formula, space group, theory, bulk modulus K [GPa]
triclinic Fe8Ga2AlZn, "P-1, #2", MACE-MPA-0 (machine-learned potential), 175
tetragonal MgZr3N4, "I4/mmm, #139", MACE-MPA-0 (machine-learned potential), 209
monoclinic Mg2Cd2Sn2Se5S, "Cm, #8", PBEsol, 65
IrRuSi2, Pmn21, PET-OMat-S (machine-learned potential), 221